| crystal | space group | theory | result |
|---|---|---|---|
| YZnPb | Imma, no. 74 | GGA-PBEsol | computed bandgap energy 0.00 eV |
| TiCoCuNi | P4mm, no. 99 | GGA-PBEsol | maximum atom-resolved spin moment 0.375 Bohr magnetons; direction-averaged ωp 2.322 eV; intraband plasma frequency ωp (E ∥ ab) 2.438 eV; c-axis Drude plasma frequency 2.070 eV; direction-averaged resistivity scaling figure of merit (ρ0λ) 21.27 10⁻¹⁶ Ω m²; in-plane ρλ product 17.82 10⁻¹⁶ Ω m² |